Simulation summary

We ran r2SCAN on AlZr3Te in No. 63 and found that its density of states within about 0.2 eV of the Fermi level is 0.746 states/eV per atom, its shear modulus (Hill average) is 31.05 GPa, its Young's modulus (Hill average) is 82.56 GPa, its Poisson's ratio (Hill average) is 0.329, its longitudinal speed of sound in a polycrystal is 4.585 km/s and its transverse speed of sound in a polycrystal is 2.313 km/s.
When IrCr2 in No. 227 is calculated with RPA@PBEsol (remark: doubtful: it includes the strain energy of another functional's geometry), the energy of formation is -0.1 eV per atom.
We ran PET-OMAD-S (machine-learned potential) on Na4Si3Ge in Pmm2 (-0.5% biaxial strain in the (010) plane) and found that its volume is 23 Å³ per atom.
We ran r2SCAN on Na2K2PoSe in No. 129 and found that its calculated smallest direct gap is 1.898 eV.